Computed values

| compound | space group | case | theory | remark | result |
|---|---|---|---|---|---|
| Sr5Pd2Ag | Fmmm | neutral Ag-on-Pd antisite, 32-atom cell, from the pure elements | r2SCAN | - | E_f 0.82 eV |
| MgBeZnTe3 | P3m1 | (11-20) surface, 6.4 Å film | MS0 | - | computed min. direct gap 2.333 eV |
| Pd2Au2AgCu2(001) slab | C2/m, No. 12 | 5.9 Å film | r2SCAN | doubtful | density of states within about 0.2 eV of the Fermi energy 0.303 states/eV per atom |
| wurtzite-derived BeSiN2 | - | Si-site Bi, 1 in 16 | r2SCAN+D3(BJ)-ATM | doubtful: the cell isn't fully relaxed | total magnetic moment per cell 1 Bohr magnetons; maximum local spin moment 0.193 Bohr magnetons |
| KLi2Sb(010) slab | Pmmn, No. 59 | 14.0 Å film | PET-OMat-S (machine-learned potential) | - | E_surf 0.33 J/m^2 |
| Co5Cu3Al2 | Pm, No. 6 | - | PBEsol | - | enthalpy of formation 0.06 eV/atom |
| Mn3GeC | Pm-3m | - | mTASK | - | density of states within about 0.4 eV of the Fermi energy 0.491 states/eV per atom; near-EF spin polarization -25.39 %; maximum local spin moment 3.293 Bohr magnetons |
| RuPt | P4/nmm, No. 129 | Pt-site Zn, 1 in 16 | r2SCAN | - | energy of substitution -0.43 eV |
| AuAg | P-3m1, No. 164 | neutral Ar interstitial, 36-atom cell | r2SCAN+D4 | doubtful | density of states within about 0.4 eV of the Fermi energy 0.294 states/eV per atom |
| ZrRuRhGa(110) slab | F-43m, No. 216 | 4.4 Å film | HSE06 | doubtful | vacuum work function 4.08 eV |
| Ag4SiSe4 | Cm | - | HISS | - | computed min. direct gap 1.758 eV |
| SrAgVTe3 | P21/m, No. 11 | - | mBEEF | - | net spin moment 0.34 μB/atom |
| MgAc2O4 | I4/mmm, No. 139 | O-site N (next to 2 Mg), 1 in 20 | r2SCAN | - | total magnetic moment per cell 1 Bohr magnetons; maximum local spin moment 0.653 Bohr magnetons |
| SrGe2As2 | R-3m, No. 166 | 2D sheet, 3 layers | HSEsol | - | computed band gap 0.26 eV |
| Ba3Al5 | P63/mmc, No. 194 | - | HSE06 | - | density of states within about 0.4 eV of the Fermi energy 0.354 states/eV per atom |
| Ta4W3Ir | Pmmm | Nb substituting for Ta (next to 2 Ir and 6 W), 1 in 16 | r2SCAN | - | density of states within about 0.4 eV of the Fermi energy 0.491 states/eV per atom |